Computed values

Within r²SCAN, IrTa [I4₁/amd] is found to have a calculated bandgap of 0.00 eV.

Within HSEsol, GeNiZr [P4/nmm] is found to have a calculated bandgap of 0.00 eV.

Ir₄Ni₂Pd₃ [Immm] was studied in HSE, where its calculated bandgap equals 0.00 eV.

Within HSE, a (010) slab of AgLaSSrTe₂ [Cmcm] (7.2 Å slab) is found to have a calculated bandgap of 1.91 eV.

A (112̄0) slab of AlCaHSi [P3m1] (4.1 Å slab) was studied in AM05, where its calculated bandgap equals 0.21 eV.

Within HSE, a (001) slab of Gd2S3-type O₃Y₂ (6.4 Å slab) is found to have a calculated bandgap of 5.01 eV. As measured, bulk O3Y2 (cubic, Ia-3) has a band gap of 5.6 eV.

A slab model of the (001) surface of GaMnSn (t ≈ 12 Å, outermost Sn atoms replaced with In) was studied in HISS, where its calculated bandgap equals 0.00 eV.

CaNi₄Sb₂ [I4/mcm] was studied in HSE, where its calculated bandgap equals 0.00 eV.